Simulation summary

r2SCAN, with independent particles predicts that orthorhombic LaTiO3 has a 248 nm k value of the film of 0.44 and a 248 nm refractive index (RI) of the film of 2.79.